With DD-r²SCAN, we obtain for a single vacancy adjacent to a hydrogen interstitial (v_Ge–H_i) in germanium (energetically preferred configuration in each charge state) (remark: the spin is unsure) a lowest of the three principal elastic dipole components, charge -1, Fermi level pinned to the VBM (positive = lattice dilation) of -6.7 eV, an intermediate principal value of the force dipole tensor (elastic dipole, positive for dilation of the crystal) in the -1 charge state, EF at the valence band top of -6.7 eV and a highest principal component of the elastic dipole tensor, P_max (charge state -1, Fermi level at the valence band maximum, positive for expansion of the host) of 1.1 eV.
With RPBE//r²SCAN+rVV10, we obtain for the reaction Ba(NMe2)* + F* + HNMe2(g) → Ba(NMe2)2* + HF(g) at a top Ba atom (originally bonded to 7 F) on BaF2(111) (cell area 1.48 nm²) (remark: not checked against measurements) a reaction energy of the ligand's uptake of 2.65 eV.
With rev-vdW-DF2, we obtain for the band of the antisymmetric Hf-N stretch of N bonded to two C and Hf (mixed with the rock of CH3 bonded to C; skeletal bend at N bonded to two C and Hf; one mode per cell) at the reacting site after the step Si-H* + Hf(NEt2)4 → Si-Hf(NEt2)3* + HNEt2 on 2×1-reconstructed (100) face of silicon with one hydrogen atom chemisorbed on every dimer atom (simulation cell of 1.2 nm²) (remark: not checked against measurements; the product may have lower forms) an infrared intensity I⊥ (per cell, field perpendicular to the surface plane) of 0.9 km/mol.
Calculations on the gas-phase abstraction MoCp2Cl2 + CH3 → MoCp2Cl + CH3Cl with PBE0-D3(BJ)//ωB97X-D3(BJ) (remark: the same calculation in ωB97M-V missed its lab check on activation energies) yield a ΔH‡ (298 K, doublet path, vs. separated reactants) of 30.1 kJ/mol.
With ωB97M-V//ωB97X-D3(BJ), we obtain for the gas-phase protolysis MoH2(EtCp)2 + HCOOH → MoH(EtCp)2(HCOO) + H2 (remark: this method missed its lab check on activation energies) an enthalpy of activation at 298 K (singlet pathway, from separated reactants) of 131.8 kJ/mol.
With r2SCAN, we obtain for silicon at the aluminum position adjacent to zirconium at the aluminum position (SiAl–ZrAl) in aluminium nitride (energetically preferred configuration in each charge state) (remark: not checked against measurements) a lowest of the three principal elastic dipole components, charge +1, Fermi level pinned to the VBM (positive = lattice dilation) of 4.8 eV, an intermediate principal value of the force dipole tensor (elastic dipole, positive for dilation of the crystal) in the +1 charge state, EF at the valence band top of 9.3 eV and a highest principal component of the elastic dipole tensor, P_max (charge state +1, Fermi level at the valence band maximum, positive for expansion of the host) of 10.7 eV.
With r2SCAN, we obtain for the V_Si–P complex in hexagonal tantalum disilicide [P6222] (P coordination: 5 Ta + 7 Si) a P Bader charge of -1.03 e and a Bader atomic volume of phosphorus of 16.2 Å3.
With r2SCAN, we obtain for phosphorus at the nitrogen position adjacent to sulfur at the nitrogen position (PN–SN) in gallium mononitride (C1 geometry, q = +1) a mean P–Ga distance (defect P to 4 Ga neighbours) of 2.195 Å and a net integrated spin magnetization of 0 μ_B.